First-principles data

Task: estimate the r²SCAN result for a (211)-oriented surface of Cu₃Ho₃Sb₄ (I4̄3d) (remark: may be polar).
Answer: surface energy γ 1.09 J m-2

Q: What does r²SCAN give for the (20-1) surface of Pd5Se2 (C2/c)?
A: The surface energy γ is 0.71 J m-2.

Task: estimate the r²SCAN result for the (031) surface of Ca6Ag2Al (Immm) (remark: perhaps lowered by a distortion).
Answer: surface energy γ 0.67 J m-2

Task: estimate the r2SCAN+rVV10 result for the (0001) surface of CdSb2O6 (P-31m).
Answer: surface energy γ 0.92 J m-2

Q: What does r2SCAN+rVV10 give for a (221)-oriented surface of beta-Mn-type Al₂Mo₃C?
A: The surface energy γ is 2.55 J m-2.

Task: estimate the r²SCAN result for a (101)-oriented surface of Ga₂SiTe (I4̄2d).
Answer: surface energy γ 0.72 J m-2

Task: estimate the r2SCAN+rVV10 result for a (130)-oriented surface of Zr₄SiC₂ (Cmcm).
Answer: surface energy γ 1.98 J m-2

Q: What does vdW-DF-cx give for the (0001) surface of Pd3S4 (R-3m)?
A: The surface energy γ is 0.35 J m-2.

Q: What does r²SCAN give for a (501̄)-oriented surface of GaCo₂Fe₈ (C2/m)?
A: The surface energy γ is 2.47 J m-2.

Q: What does r²SCAN give for a (211)-oriented surface of theta-copper dialuminide (I4/mcm)?
A: The surface energy γ is 1.25 J m-2.

Q: What does r²SCAN give for a (001)-oriented surface of Sn₃Ba₄O₁₀ (I4/mmm)?
A: The surface energy γ is 0.53 J m-2.

Q: What does r²SCAN give for the (011) surface of Au2CdSn (P21/m)?
A: The surface energy γ is 0.64 J m-2.